Crystal	Space group	Method	Result
TeO₃	C2/m	r2SCAN+rVV10 shifted to the HSE06 gap	refractive index n for 589 nm light polarised normal to (001) 1.85; refractive index na at 589 nm 1.94; refractive index for 589 nm light polarised parallel to the b-axis 1.94
BaBi₂O₄	R3̄m	r2SCAN+rVV10	ab-plane effective electron mass 1.3 m_e; me* along c 14 m_e